Relaxed structures from a DFT study of O on P's site at the Ga core of the 30° Shockley partial in GaP (F-43m)

They can include metastable forms and reference structures, such as a clean host or a free molecule. Learned potentials proposed many of the starting structures, and made any amorphous part.

The defect in the dipole's cell (Ga288OP287, charge +1), relaxed in r2SCAN:
576
Lattice="20.6184 -18.908 0.9328 19.5518 18.908 -0.8187 0 0 15.4207" pbc="T T T"
P 12.017 9.057 -0.343
Ga 27.62 9.828 -0.277
P 16.531 5.901 -0.174
Ga 25.433 6.674 -0.196
P 18.741 9.033 -0.157
P 25.41 9.03 -0.201
Ga 14.261 9.832 -0.223
Ga 20.969 9.814 -0.151
P 14.294 12.204 -0.198
P 21.064 2.742 -0.065
Ga 16.594 3.543 -0.11
Ga 23.278 3.532 -0.091
P 23.218 5.889 -0.144
Ga 18.764 6.674 -0.143
P 20.973 12.174 -0.119
Ga 16.544 12.962 -0.127
Ga 23.194 12.959 -0.146
P 23.218 15.319 -0.074
Ga 21.173 0.384 0.046
P 16.615 15.319 -0.045
Ga 18.855 16.124 -0.021
P 12.471 -0.443 0.14
Ga 14.625 0.398 0.053
Ga 25.827 -2.746 0.231
Ga 12.495 -2.81 0.277
P 28.205 -6.624 0.39
Ga 10.318 -6.063 0.449
P 30.519 -3.316 0.402
Ga 30.455 -5.754 0.484
P 10.349 -3.748 0.456
P 8.071 -6.74 0.57
Ga 5.869 -2.789 0.687
Ga 32.852 -2.478 0.836
P 5.911 -0.411 0.822
Ga 3.764 0.427 0.926
O 33.356 -0.525 1.132
P 39.676 -0.417 1.056
Ga 37.485 0.385 1.102
P 4.062 2.776 1.153
Ga 6.332 3.548 1.218
P 6.388 5.912 1.318
Ga 33.179 3.616 1.439
P 33.197 5.953 1.471
Ga 8.642 6.672 1.499
P 9.216 -0.604 1.615
P 10.985 2.7 1.625
P 30.962 2.892 1.576
Ga 28.752 6.728 1.606
P 28.743 9.072 1.631
Ga 10.898 9.876 1.556
Ga 13.212 3.535 1.733
P 13.16 5.898 1.658
P 26.554 5.903 1.725
Ga 15.398 6.684 1.739
P 15.385 9.049 1.717
Ga 24.3 9.812 1.736
P 17.719 2.748 1.841
P 24.397 2.748 1.842
Ga 26.6 3.545 1.78
P 19.881 5.888 1.793
Ga 22.104 6.671 1.784
P 22.079 9.029 1.773
Ga 17.625 9.818 1.769
P 17.645 12.179 1.804
P 24.297 12.169 1.765
Ga 19.876 12.966 1.821
P 28.836 -0.405 1.87
Ga 24.523 0.391 1.936
Ga 19.943 3.53 1.851
P 19.93 15.327 1.903
Ga 22.155 16.129 1.883
P 15.647 -0.401 2.034
P 22.316 -0.406 1.975
Ga 11.306 0.375 1.994
Ga 17.857 0.393 1.992
P 18.027 -16.159 2.115
Ga 20.246 -15.344 2.084
P 20.232 -3.546 2.108
Ga 15.777 -2.76 2.133
Ga 22.455 -2.763 2.111
P 20.299 -12.986 2.161
Ga 15.866 -12.189 2.216
Ga 22.531 -12.195 2.173
P 15.868 -9.834 2.242
P 22.553 -9.834 2.201
Ga 18.089 -9.05 2.201
Ga 24.79 -9.049 2.245
P 18.067 -6.691 2.187
P 24.785 -6.686 2.219
Ga 20.29 -5.906 2.172
P 13.573 -3.565 2.222
P 26.986 -3.53 2.199
Ga 13.614 -5.925 2.262
Ga 27.022 -5.893 2.289
Ga 9.194 -2.892 2.307
Ga 29.225 -2.72 2.256
P 29.285 -9.85 2.392
Ga 11.42 -9.081 2.369
P 11.406 -6.731 2.397
P 31.538 -6.639 2.442
Ga 6.96 -5.962 2.511
Ga 30.67 0.795 2.488
Ga 33.779 -5.869 2.626
P 6.978 -3.61 2.561
Ga 7.217 0.393 2.629
P 33.858 -3.474 2.738
Ga 36.142 -2.783 2.824
P 2.741 -0.409 2.861
Ga 34.094 0.274 2.91
Ga 0.547 0.404 2.917
P 36.318 -0.425 2.976
P 7.5 2.713 3.133
P 34.23 2.682 3.282
Ga 32.1 6.715 3.424
Ga 9.78 3.45 3.477
P 9.775 5.842 3.458
P 29.859 6.013 3.533
P 12.014 9.057 3.51
Ga 29.874 3.695 3.559
Ga 12.012 6.673 3.559
Ga 27.632 9.832 3.577
Ga 14.253 9.851 3.623
P 14.271 12.231 3.643
P 14.347 2.744 3.703
P 27.716 2.757 3.704
Ga 16.584 3.533 3.749
P 16.525 5.894 3.682
P 23.225 5.891 3.71
Ga 18.759 6.672 3.713
Ga 25.44 6.684 3.658
P 18.741 9.032 3.699
P 25.416 9.04 3.653
Ga 20.97 9.817 3.705
P 20.984 12.179 3.737
Ga 16.526 12.971 3.728
Ga 23.209 12.969 3.709
P 21.069 2.743 3.787
Ga 23.28 3.532 3.765
P 16.591 15.331 3.824
P 23.263 15.334 3.78
Ga 18.826 16.131 3.839
P 18.999 -0.403 3.912
P 25.589 -0.411 3.906
Ga 14.472 0.393 3.932
Ga 21.204 0.387 3.893
Ga 27.771 0.376 3.853
P 21.337 -16.139 4.008
Ga 16.894 -15.378 4.045
Ga 23.576 -15.339 4.021
Ga 19.113 -2.761 4.027
P 12.23 -0.419 4.039
P 16.953 -13.007 4.125
P 23.642 -12.979 4.104
Ga 19.179 -12.207 4.096
P 19.196 -9.843 4.125
Ga 21.426 -9.054 4.125
P 21.411 -6.692 4.108
Ga 16.954 -5.91 4.116
Ga 23.644 -5.912 4.133
P 16.901 -3.552 4.057
P 23.59 -3.552 4.061
Ga 12.442 -2.773 4.137
Ga 25.82 -2.762 4.095
Ga 25.885 -12.198 4.169
P 25.917 -9.831 4.187
Ga 14.76 -9.057 4.182
P 14.739 -6.703 4.174
P 28.171 -6.666 4.246
P 12.547 -9.852 4.266
Ga 28.16 -9.045 4.295
Ga 10.264 -5.907 4.314
Ga 30.41 -5.841 4.342
P 10.225 -3.515 4.326
P 30.437 -3.451 4.257
P 8.064 -6.722 4.425
Ga 5.941 -2.79 4.536
P 6.19 -0.422 4.632
Ga 32.717 -2.748 4.683
Ga 3.944 0.398 4.751
P 39.557 -0.405 4.912
Ga 30.994 0.618 4.899
P 33.062 -0.422 4.966
Ga 37.351 0.405 4.979
P 4.091 2.76 5
Ga 6.348 3.533 5.059
P 6.394 5.9 5.163
Ga 33.195 3.577 5.26
P 33.213 5.93 5.321
Ga 8.643 6.664 5.349
Ga 10.893 9.862 5.416
P 10.942 2.675 5.505
P 30.983 2.886 5.45
P 13.147 5.883 5.517
Ga 28.751 6.73 5.491
P 28.743 9.073 5.492
Ga 13.191 3.512 5.597
Ga 26.595 3.548 5.625
P 19.883 5.888 5.646
P 26.551 5.905 5.58
Ga 15.388 6.679 5.59
Ga 22.105 6.67 5.637
P 15.377 9.049 5.563
P 22.078 9.027 5.628
Ga 17.619 9.817 5.62
Ga 24.298 9.807 5.592
P 24.292 12.163 5.625
P 17.723 2.749 5.693
P 24.392 2.746 5.698
Ga 19.946 3.53 5.704
P 17.639 12.18 5.651
Ga 19.872 12.969 5.668
P 19.93 15.332 5.744
Ga 22.156 16.137 5.721
P 15.668 -0.406 5.83
P 22.295 -0.409 5.846
P 29.03 -0.363 5.758
Ga 17.871 0.392 5.813
Ga 24.494 0.388 5.826
Ga 20.221 -15.344 5.94
P 17.987 -16.143 5.971
P 20.289 -12.984 6.017
Ga 22.522 -12.192 6.029
P 18.066 -6.69 6.047
Ga 20.289 -5.907 6.03
P 13.577 -3.57 6.043
P 20.23 -3.548 5.969
Ga 15.78 -2.764 5.973
Ga 22.452 -2.765 5.97
Ga 11.175 0.365 6.043
Ga 15.871 -12.19 6.069
P 15.87 -9.834 6.101
P 22.549 -9.831 6.057
Ga 18.09 -9.049 6.059
Ga 24.787 -9.049 6.104
P 24.783 -6.684 6.077
Ga 13.619 -5.929 6.102
Ga 27.022 -5.892 6.148
P 26.99 -3.524 6.059
Ga 29.227 -2.702 6.113
P 29.281 -9.863 6.246
Ga 11.421 -9.085 6.194
P 11.41 -6.737 6.19
P 31.53 -6.664 6.306
Ga 6.954 -5.973 6.378
Ga 9.162 -2.891 6.376
Ga 33.779 -5.906 6.516
P 6.955 -3.626 6.455
P 33.825 -3.541 6.62
P 2.752 -0.399 6.644
Ga 36.092 -2.775 6.689
Ga 0.544 0.405 6.714
Ga 7.085 0.409 6.684
P 36.271 -0.412 6.909
Ga 34.075 0.415 7.01
P 7.462 2.739 7.011
P 9.157 -0.598 7.061
P 34.237 2.774 7.186
Ga 9.756 3.467 7.348
P 9.765 5.851 7.318
Ga 32.095 6.71 7.275
Ga 29.88 3.602 7.41
P 29.873 5.952 7.389
Ga 12.008 6.671 7.418
P 12.014 9.05 7.369
Ga 27.622 9.826 7.433
P 16.528 5.905 7.534
Ga 25.435 6.674 7.516
P 25.411 9.03 7.509
Ga 14.259 9.829 7.487
P 14.285 12.197 7.512
P 14.369 2.746 7.556
P 21.064 2.741 7.644
P 27.702 2.773 7.551
Ga 16.592 3.546 7.599
Ga 23.278 3.53 7.621
P 23.219 5.888 7.566
Ga 18.761 6.676 7.566
P 18.738 9.034 7.551
Ga 20.966 9.816 7.558
P 20.971 12.176 7.589
Ga 16.53 12.968 7.582
Ga 23.192 12.96 7.563
P 23.218 15.319 7.634
P 25.655 -0.397 7.738
Ga 27.859 0.423 7.653
P 16.594 15.329 7.664
Ga 18.837 16.133 7.689
P 18.96 -0.401 7.774
Ga 14.624 0.399 7.763
Ga 21.173 0.383 7.757
P 21.334 -16.14 7.851
Ga 16.903 -15.345 7.923
Ga 23.577 -15.344 7.862
P 16.884 -3.547 7.914
P 23.593 -3.546 7.916
Ga 19.101 -2.759 7.883
Ga 25.821 -2.751 7.949
P 12.47 -0.443 7.851
P 16.961 -12.985 7.987
P 23.642 -12.983 7.95
Ga 19.185 -12.196 7.955
Ga 25.887 -12.21 8.017
P 19.202 -9.836 7.982
P 25.915 -9.84 8.041
Ga 14.751 -9.055 8.038
Ga 21.429 -9.049 7.983
P 14.725 -6.697 8.032
P 21.415 -6.689 7.964
Ga 16.944 -5.907 7.973
Ga 23.646 -5.906 7.989
Ga 12.496 -2.81 7.988
P 12.532 -9.84 8.119
Ga 28.158 -9.052 8.149
P 28.167 -6.672 8.103
P 30.426 -3.453 8.116
Ga 10.32 -6.065 8.162
Ga 30.406 -5.841 8.199
P 10.35 -3.749 8.167
P 8.073 -6.741 8.279
Ga 5.869 -2.789 8.396
Ga 32.693 -2.703 8.544
P 5.905 -0.411 8.529
Ga 3.755 0.425 8.632
P 39.633 -0.406 8.766
Ga 37.43 0.398 8.825
P 32.878 -0.357 8.931
P 4.056 2.774 8.863
Ga 6.328 3.544 8.928
P 6.384 5.907 9.029
Ga 33.162 3.591 9.154
P 33.204 5.939 9.187
Ga 8.638 6.665 9.211
P 9.214 -0.604 9.325
P 10.985 2.699 9.336
P 30.952 2.876 9.329
Ga 28.755 6.733 9.324
P 28.744 9.075 9.342
Ga 10.893 9.863 9.272
Ga 13.211 3.535 9.444
P 13.159 5.899 9.371
P 26.556 5.905 9.434
P 15.383 9.05 9.429
Ga 24.299 9.812 9.445
Ga 26.602 3.545 9.491
P 19.88 5.889 9.501
Ga 15.397 6.685 9.45
Ga 22.104 6.672 9.493
P 22.079 9.03 9.481
Ga 17.623 9.819 9.477
P 17.642 12.18 9.508
P 24.297 12.169 9.473
Ga 19.873 12.968 9.528
P 28.889 -0.39 9.608
P 17.718 2.749 9.55
P 24.398 2.747 9.552
Ga 19.941 3.531 9.56
P 19.928 15.33 9.604
Ga 22.153 16.131 9.589
P 15.646 -0.401 9.744
P 22.314 -0.406 9.686
Ga 11.304 0.375 9.704
Ga 17.856 0.393 9.702
Ga 24.522 0.389 9.652
P 18.006 -16.144 9.828
Ga 20.232 -15.345 9.797
P 20.232 -3.546 9.82
Ga 15.778 -2.76 9.844
Ga 22.455 -2.762 9.824
P 20.295 -12.985 9.873
Ga 15.866 -12.187 9.93
Ga 22.527 -12.198 9.884
P 22.55 -9.836 9.913
Ga 18.09 -9.047 9.913
P 18.067 -6.689 9.898
P 24.778 -6.69 9.933
Ga 20.291 -5.905 9.884
P 13.574 -3.566 9.932
P 26.972 -3.536 9.916
P 15.869 -9.832 9.954
Ga 24.785 -9.053 9.957
Ga 13.615 -5.927 9.973
Ga 27.013 -5.899 10.004
Ga 9.194 -2.892 10.017
Ga 29.2 -2.71 9.963
Ga 30.95 0.617 9.962
P 29.279 -9.861 10.104
Ga 11.425 -9.089 10.082
P 11.409 -6.737 10.109
P 31.534 -6.662 10.16
Ga 6.96 -5.962 10.22
P 6.978 -3.61 10.27
Ga 7.215 0.393 10.337
Ga 33.785 -5.907 10.365
P 33.84 -3.543 10.453
Ga 36.109 -2.783 10.534
P 2.734 -0.407 10.567
Ga 0.537 0.405 10.62
P 36.331 -0.425 10.738
P 7.5 2.713 10.843
Ga 34.142 0.36 10.879
P 34.245 2.744 11.046
Ga 32.104 6.698 11.143
Ga 9.779 3.45 11.189
P 9.775 5.842 11.171
P 29.858 6.018 11.25
P 12.015 9.057 11.228
Ga 29.877 3.698 11.257
Ga 12.012 6.673 11.274
Ga 14.257 9.841 11.348
Ga 27.631 9.834 11.286
P 14.347 2.744 11.414
P 27.718 2.763 11.408
P 16.525 5.894 11.392
P 23.225 5.892 11.418
Ga 18.759 6.672 11.422
Ga 25.44 6.686 11.365
P 18.741 9.032 11.406
P 25.415 9.041 11.362
Ga 20.97 9.817 11.413
P 14.281 12.215 11.377
P 20.984 12.18 11.443
Ga 16.532 12.964 11.439
Ga 23.209 12.969 11.417
Ga 27.787 0.384 11.536
P 21.067 2.744 11.496
Ga 16.584 3.532 11.459
Ga 23.278 3.533 11.471
P 16.601 15.323 11.516
P 23.263 15.334 11.486
Ga 18.833 16.13 11.544
P 18.997 -0.403 11.621
P 25.598 -0.404 11.615
Ga 14.472 0.392 11.642
Ga 21.201 0.387 11.603
P 21.33 -16.138 11.719
Ga 23.571 -15.338 11.731
Ga 19.112 -2.761 11.738
P 12.229 -0.419 11.749
Ga 16.902 -15.352 11.776
P 16.962 -12.989 11.842
P 23.641 -12.978 11.815
Ga 19.185 -12.197 11.809
P 19.2 -9.836 11.838
Ga 21.428 -9.05 11.837
P 21.413 -6.689 11.82
Ga 16.954 -5.91 11.827
Ga 23.644 -5.908 11.846
P 16.9 -3.552 11.768
P 23.589 -3.549 11.775
Ga 12.442 -2.774 11.847
Ga 25.818 -2.753 11.81
Ga 25.884 -12.197 11.88
P 25.917 -9.829 11.899
Ga 14.761 -9.059 11.895
P 14.74 -6.704 11.886
P 12.552 -9.864 11.981
Ga 28.161 -9.04 12.005
P 28.174 -6.661 11.957
Ga 10.264 -5.907 12.023
Ga 30.413 -5.824 12.048
P 10.225 -3.515 12.035
P 30.44 -3.437 11.963
P 8.063 -6.721 12.135
Ga 5.941 -2.79 12.245
P 6.191 -0.422 12.34
Ga 32.728 -2.726 12.384
Ga 3.946 0.4 12.455
Ga 31.005 0.621 12.451
P 39.586 -0.409 12.637
Ga 37.389 0.4 12.694
P 4.093 2.763 12.708
Ga 6.35 3.537 12.769
P 33.039 -0.421 12.875
P 6.398 5.906 12.873
Ga 33.187 3.56 13.015
P 30.977 2.867 13.132
P 33.216 5.918 13.055
Ga 8.647 6.673 13.06
Ga 10.898 9.883 13.129
P 10.942 2.675 13.215
P 13.149 5.882 13.229
Ga 28.748 6.737 13.197
P 28.741 9.079 13.204
Ga 13.192 3.511 13.308
Ga 26.589 3.553 13.317
P 26.549 5.91 13.288
Ga 15.391 6.674 13.304
Ga 22.105 6.67 13.346
P 15.383 9.041 13.281
P 22.078 9.028 13.337
Ga 17.624 9.813 13.332
Ga 24.298 9.808 13.301
P 24.292 12.163 13.335
P 29.049 -0.327 13.435
P 17.724 2.749 13.403
P 24.388 2.748 13.406
Ga 19.946 3.53 13.414
P 19.883 5.888 13.356
P 17.647 12.175 13.361
Ga 19.878 12.965 13.379
Ga 22.162 16.135 13.431
P 15.668 -0.406 13.541
Ga 17.871 0.392 13.523
Ga 24.491 0.39 13.525
P 19.937 15.327 13.451
P 22.293 -0.408 13.555
P 17.993 -16.146 13.69
Ga 20.223 -15.342 13.657
P 20.292 -12.983 13.729
Ga 22.525 -12.188 13.742
Ga 20.288 -5.907 13.742
P 20.229 -3.548 13.681
Ga 15.78 -2.764 13.683
Ga 22.45 -2.763 13.681
Ga 15.869 -12.192 13.788
P 15.869 -9.836 13.816
P 22.554 -9.827 13.768
Ga 18.089 -9.05 13.771
Ga 24.792 -9.041 13.815
P 18.065 -6.691 13.759
P 24.793 -6.676 13.788
Ga 13.618 -5.929 13.812
P 13.576 -3.57 13.754
P 27.007 -3.508 13.769
Ga 29.243 -2.652 13.813
Ga 11.175 0.365 13.754
Ga 11.42 -9.084 13.901
P 11.409 -6.736 13.899
Ga 27.032 -5.874 13.859
P 29.287 -9.85 13.957
P 31.542 -6.634 14.016
Ga 6.953 -5.972 14.088
Ga 9.161 -2.89 14.085
Ga 33.791 -5.879 14.241
P 6.953 -3.625 14.165
P 33.861 -3.494 14.33
Ga 36.141 -2.783 14.388
P 2.774 -0.401 14.356
Ga 0.574 0.405 14.425
Ga 7.086 0.411 14.393
P 36.321 -0.428 14.632
P 7.463 2.741 14.72
P 9.157 -0.597 14.772
Ga 34.096 0.276 14.91
P 34.213 2.684 14.948
P 9.767 5.855 15.027
Ga 32.087 6.721 14.98
Ga 9.757 3.469 15.057
Ga 29.865 3.596 15.069
P 29.869 5.95 15.094
Ga 12.01 6.675 15.127
Ga 27.849 0.44 15.307
P 14.37 2.744 15.266
P 27.689 2.784 15.252
P 25.651 -0.393 15.44
P 18.96 -0.401 15.485
P 21.347 -16.137 15.562
Ga 16.885 -15.385 15.647
Ga 23.588 -15.337 15.573
P 16.884 -3.546 15.625
P 23.597 -3.544 15.626
Ga 19.1 -2.758 15.594
P 16.952 -13.013 15.701
P 23.651 -12.975 15.661
Ga 19.177 -12.21 15.666
Ga 25.898 -12.195 15.728
P 19.199 -9.845 15.693
Ga 14.749 -9.054 15.748
Ga 21.428 -9.053 15.693
P 14.724 -6.696 15.742
P 21.416 -6.691 15.674
Ga 16.943 -5.907 15.683
Ga 23.648 -5.905 15.698
P 12.527 -9.832 15.83
P 25.932 -9.821 15.751
Ga 28.178 -9.018 15.858
